| Formula | Space group | System | Theory | Result | expt. |
|---|---|---|---|---|---|
| neodymium nickel germanide (NdNi2Ge2) | No. 139 | - | PBEsol | DOS near EF (about ±0.2 eV) 3.628 states/eV per atom; spin polarization near the Fermi level 76.31 %; largest on-site spin moment 3.229 μ_B | - |
| indium gallium phosphide (In2GaP3) | No. 119 | (001)-plane biaxial strain: -3%, cell clamped out of plane | r²SCAN | theoretical Eg 1.53 eV | - |
| lanthanum aluminum oxide (La3AlO6) | No. 8 | - | PBEsol | theoretical minimum direct band gap 3.137 eV | - |
| zinc scandium lead oxide (ZnSc2PbO6) | No. 187 | - | r²SCAN | enthalpy of formation -2.33 eV atom⁻¹ | - |
| yttrium scandium tantalum oxide (YScTa2O8) | No. 3 | biaxial ε∥ = -0.8%, (001) plane | PBEsol | volume per atom 11.9 A^3/atom | - |
| hafnium tin oxide (HfSn3O8) | No. 121 | in the HfZr3O8 lattice | HSE06 | theoretical minimum direct band gap 3.597 eV | - |
| Fe-Co-Ni compound Fe6CoNi5 | No. 123 | biaxial ε∥ = +1%, (001) plane | PBEsol | magnetization M 1.67 Bohr magnetons per atom | - |
| Mg-Al compound MgAl | No. 10 | +0.5% [001] uniaxial strain | LDA | theoretical Eg 0.00 eV | unstrained MgAl (phase not stated): band gap = 0 eV (metallic, no gap) |